First-principles data

crystal	space group	case	functional	remark	result
TiTaAl	P63/mmc	-	r²SCAN	-	rate of change of the top mode's frequency with pressure 3.2 cm-1/GPa; Gruneisen parameter of the highest phonon mode 1.38; minimum mode Grüneisen parameter γ<sub>min</sub> (ω ≥ 50 cm-1) 1.2; volumetric elastic modulus 156 GPa
Pd9Si2	Pnma	at 300 K	r²SCAN	metallic, and in good metals electrons carry most of the heat; the lattice part leaves out scattering by electrons, so may be too high	lattice thermal conductivity along the a axis 1.6 W m⁻¹ K⁻¹; b-direction phonon thermal conductivity k<sub>ph</sub> 1.4 W m⁻¹ K⁻¹; lattice thermal conductivity along the c axis 1.2 W m⁻¹ K⁻¹